rhombohedral ordered Sc0.2Ga0.4Al0.4N (R3m, rhombohedral) by SevenNet-l3i5 (machine-learned potential) => bulk modulus K 173 GPa